Calculated properties

At the DFT (PBE) level, MgSiO₃ (100) (C2/m, #12) (15.6 Å slab) shows an IP of 6.54 eV.